Simulation summary

formula	symmetry	system	theory	remark	largest atomic spin magnetic moment [Bohr magnetons]	observed
nickel oxide	R-3m	+2% equibiaxial strain in (0001)	BLYP	-	1.341	unstrained NiO (rhombohedral, R-3m): ordered moment 2 μB (for Ni, neutron diffraction)
CoSc2SiN4	P-6m2	-	PBE	-	1.248	-
VO2	P42/mnm	on the lattice of TaO2	PBEsol	doubtful	1.088	-
VBiN2F2	Cmmm	sheared by +6.75% between the [001] and [100] axes	HSE06	-	1.391	-